DFT results

formula; space group; case; theory; remark; result
Co2Pd9Au; P4/mmm; Mn substituting for Co, 1 in 8; r²SCAN; -; "density of states within about 0.4 eV of the Fermi level 0.856 states/eV per atom; spin polarisation near the Fermi level -35.24 %; net spin moment of the cell 30.32 μB; largest spin moment on one atom 4.076 μB"
cubic HfK2O6Ta; #225; yttrium on the potassium site, substitution level 1/8; PBEsol; -; density of states within about 0.4 eV of the Fermi level 0.373 states/eV per atom
Ta3Nb2CrC6; P3m1; neutral Cr-on-Ta antisite (site 2 of 3), 48-atom cell; r²SCAN; -; "density of states within about 0.4 eV of the Fermi level 0.324 states/eV per atom; spin polarisation near the Fermi level 7.38 %; net spin moment of the cell 12.02 μB; largest spin moment on one atom 2.416 μB"
hexagonal BaSi2; #191; rubidium on the barium site, substitution level 1/12; PBEsol+SOC; -; density of states within about 0.4 eV of the Fermi level 0.529 states/eV per atom
monoclinic Ga2Ge2O7; #14; -; PBEsol; -; mean electron effective mass 0.29 m_e
BeZn3Te4; I-42m; As substituting for Te, 1 in 16; MACE-MPA-0 (machine-learned potential); -; substitution energy 1.0 eV
cubic AuBiNi; #216; -; LAK; -; density of states within about 0.4 eV of the Fermi level 0.480 states/eV per atom
tetragonal AlCaGa2Mg (100) surface; #119; t_film = 6.4 Å; HSE06; doubtful: it includes the strain energy of another functional's geometry; surface energy 1.1 J/m2